DFT results

According to DFT (PBEsol), the Y-Fe-In-Ga compound Y8Fe2InGa5 (space group I4/mmm) has a transverse speed of sound in a polycrystal of 2.360 km/s and an elastic Debye temperature of 281.3 K. According to DFT (PBEsol), europium copper hydride (Eu2CuH6) (space group P-3m1) has a transverse speed of sound in a polycrystal of 2.569 km/s and an elastic Debye temperature of 397.9 K. At the DFT (PBEsol) level, ZrGeO4 (zirconium germanate) (space group Cmmm) shows a transverse speed of sound in a polycrystal of 4.348 km/s and an elastic Debye temperature of 646.5 K. According to SevenNet-0+D3(BJ) (machine-learned potential), Ga4GeSb2Te (space group Cm) has a transverse speed of sound in a polycrystal of 1.507 km/s and an elastic Debye temperature of 166.8 K.